Calculated properties

hexagonal Nb₅Si₃ [P6₃/mcm], Pt-for-Si substitution, 16.7% Pt / r2SCAN / lattice constant a 7.584 Å / lattice constant c 5.239 Å / mean distance from the doped site to its 11 nearest neighbours 2.808 Å / change in volume per atom 1.305 %
beta-MgMoO4 [C2/m], Na substituting for Mg (site 1 of 2), 1 in 8 / r2SCAN / lattice constant a 10.16 Å / lattice constant b 9.541 Å / lattice constant c 7.021 Å / mean distance from the doped site to its 6 nearest neighbours 2.314 Å / change in volume per atom 0.941 %